{"compound": "amorphous SiO2 with 4.1 OH per nm²", "system": "reaction O-[C4H12NSi]* + MoO2Cl2 → O-MoOCl2(O[C4H12NSi])* at a full inhibitor layer of bis(dimethylamino)dimethylsilane (bound by SiMe2(NMe2)2 + H* → SiC4H12N* + C2H7N; 2.1 per nm²), 1.45 nm² cell, gas at 10 Pa", "method": "transition-state theory on HSE06-D3(BJ)//r2SCAN+rVV10", "remark": "not checked against measurements; one patch of a glass that a learned potential made; the product can fall back, so it assumes a further step that takes 1 s; the slab has a lower form; with estimated vibrations", "log10 of the net rate per site in s⁻¹ at 250 °C, ignoring competing reactions": -12.8, "log10 of the net rate per site in s⁻¹ at 400 °C, ignoring competing reactions": -11.3, "log10 of the net rate per site in s⁻¹ at 550 °C, ignoring competing reactions": -11.7}
{"compound": "ZnO(10-10) (wurtzite, P6_3mc, bare surface)", "system": "reaction Zn* + 2 HCl(g) + PMe3(g) → Zn vacancy holding 2 H + ZnCl2(PMe3)(g) at a top Zn atom (originally bonded to 3 O), 1.34 nm² surface cell", "method": "r2SCAN+rVV10", "remark": "not checked against measurements", "overall reaction energy per removed atom [eV]": -2.29}
{"compound": "conversion of aqueous [Sn(H2O)5]²⁺ to [Sn(NH2OH)(H2O)5]²⁺ by uptake of one NH2OH", "system": "ligand, in any protonation state: hydroxylamine", "method": "ωB97M-V/SMD//B3LYP-D4 with no outer waters", "remark": "this method missed its lab check; the method's mean absolute error on like measurements is 8.1 log units", "base-10 logarithm of the binding constant K at 25 °C": 3.3, "standard reaction Gibbs energy at 25 °C [kJ mol⁻¹]": -19.0}
{"compound": "HCl-adsorbed hydroxylated β-Ga2O3(010) (2.9 HCl/nm² on a surface with 5.8 terminal and 5.8 bridging OH/nm²)", "system": "1.37 nm² surface cell", "method": "r2SCAN+rVV10", "initial mean Bader charge of surface O later bonded to 1 added H [e]": -1.25, "mean net atomic charge (Bader) after modification, surface O with 1 added H neighbors [e]": -1.25}
{"compound": "TiO2Cl(OH)²⁻ (aq)", "system": "tetrahedral, S = 0", "method": "B3LYP-D4/C-PCM with no outer waters", "r(Ti–Cl) [angstrom]": 2.389, "Ti–O(oxo) bond distance [angstrom]": 1.728, "d(Ti–OH) [angstrom]": 1.921}
{"compound": "*CH3CH2CH3 → *CH3CH2CH2 + *H over Rh(111)", "method": "rev-vdW-DF2", "remark": "this method missed its lab check", "reaction barrier measured from the adsorbed reactant [eV]": 0.62, "transition-state energy referenced to the vapor-phase reactant [eV]": 0.19}
{"compound": "clean (110) surface of tungsten", "system": "Cl atom (in ClMo; bonded to Mo, and to 2 W of the surface) of the adsorbed product of the step MoCl3* → MoCl2* + Cl* (earlier: MoCl5 dissociates at its bond to Cl, then the fragment gives Cl to the face), areal coverage of 0.88 per square nanometer", "method": "PBEsol ΔSCF on r2SCAN+rVV10 geometries", "remark": "its lab check passed, but had no case like this; one Cl had left the Mo atom beforehand, which the equation doesn't show; the product may have lower forms", "binding energy of the Cl 2p3/2 photoemission line (zero at the Fermi level, calibrated using one measured line) [eV]": 198.90}
{"compound": "amorphous HfO2 film surface with an areal OH density of 6.7/nm²", "system": "HfCl4 adsorbed on a full inhibitor layer of pyrrole (bound by pyrrole + OH* → C4H4N* + H2O; 3.3 per nm²), 1.19 nm² supercell", "method": "optB88-vdW//r2SCAN+rVV10", "remark": "not checked against measurements; one patch of a glass that a learned potential made", "adsorption energy for molecular (undissociated) adsorption, negative if favourable [eV]": -1.02}
{"compound": "HF adsorbed on bare Ni(100)", "system": "coverage 1.04 per nm², intact", "method": "r2SCAN+rVV10", "shortest F_ads–Ni_surf bond distance [angstrom]": 2.19, "maximum adsorption-induced F–H bond length change [angstrom]": 0.032}
{"compound": "tetragonal (P4mm) BaTiO3(001) sandwiched between SrO-terminated SrRuO3(001) electrodes under short-circuit conditions", "system": "17 cation-containing layers, TiO2 facing the electrodes, film at -3% equibiaxial strain, cubic SrRuO3 perovskite strained into registry with it, atomically abrupt, monodomain", "method": "LDA on r2SCAN+rVV10 geometries", "remark": "not checked against measurements; sensitive to spin; carriers spilled into the film in r2SCAN+rVV10, so barriers and fields reflect a pinned band edge, not the interface", "internal electric field along the film normal (positive along the polarization) [MV/cm]": -3.8}
{"compound": "one He atom on free-standing monolayer 1T-HfS2 with one S vacancy in the upper face", "method": "transition-state theory on rev-vdW-DF2 on r2SCAN+rVV10 geometries", "remark": "not checked against measurements; rough, by a factor of ten or more; no tunnelling", "per-pore rate of crossing the membrane barrier as log₁₀(r/s⁻¹), from the free gas at 25 °C and 1 bar": -31.7, "per-pore rate of crossing the membrane barrier as log₁₀(r/s⁻¹), from the free gas at 400 °C and 1 bar": -10.3}
{"compound": "CH2C(CH2)NC on Ni/Si-terminated NiSi(111)", "method": "optB88-vdW//rev-vdW-DF2", "remark": "the same calculation in rev-vdW-DF2 missed its lab check", "formation energy relative to CH4(g), NH3(g) and H2(g) [eV]": 4.65}
{"compound": "diamond cubic Si", "space_group": "Fd-3m", "system": "N on Si's site next to Zn on Si's site, charge 0, spin 1/2, about Cs symmetry, nucleus: Zn with 3 Si at 2.39 to 2.48 Å and 1 N at 2.40 Å, part of the defect, 2.48 Å from the atom with the most spin", "method": "r2SCAN on HSE06 geometries", "CQ(⁶⁷Zn) [MHz]": -30.5, "spin-up minus spin-down electron count in the atom's Voronoi cell [electrons]": 0.101}
{"compound": "gaseous Ta(O)H2", "system": "name: dihydridooxotantalum", "method": "CCSD(T)//ωB97X-D3(BJ)", "remark": "not checked against measurements", "IE_v [eV]": 8.39, "adiabatic ionization energy [eV]": 8.07, "vertical EA [eV]": 1.05}
{"compound": "an isolated pair of neutral Nb and Rh atoms", "system": "lowest electronic state found, spin-unrestricted", "method": "scalar-relativistic ωB97M-V", "remark": "unlike r2SCAN's", "number of spin-up minus spin-down electrons with the atoms 0.45 Å apart": 2, "number of spin-up minus spin-down electrons with the atoms 0.5 Å apart": 2, "number of spin-up minus spin-down electrons with the atoms 0.6 Å apart": 2}
{"compound": "cubic AlNi", "space_group": "Pm-3m", "system": "Cu incorporated on the Ni sublattice", "method": "r²SCAN", "Ω_rel (supercell size: 216 sites) [Å^3]": 2.0, "nearest defect atom–Al distance [angstrom]": 2.51, "Q_Bader(Cu), defect atom [e]": -1.46}